When the reaction Cl* + H* → HCl(g) (recombinative desorption) at two neighbouring top atoms (Si-Cl and Si-H) on otherwise H-terminated Si(111) (1.15 nm² supercell) is calculated with transition-state theory on HSE06-D3(BJ)//r²SCAN+rVV10 (remark: r2SCAN+rVV10 missed its lab check on barriers; the saddle may be that of another motion), the log10[k(400 °C)/s⁻¹] is -8.8, the log10[k(600 °C)/s⁻¹] is -3.4, the log10[k(800 °C)/s⁻¹] is -0.1 and the log10[k(1000 °C)/s⁻¹] is 2.2.

We ran r²SCAN+rVV10 on RuCp2 adsorbed on bare Rh(111) (coverage 1.01 per nm², intact) (remark: partly dissociated, with a bond stretched by over 18%; at best metastable, as a reacted form is lower in r2SCAN+rVV10) and found that its net Bader charge of the adsorbate is -0.02 e and its work function change upon adsorption is -1.54 eV.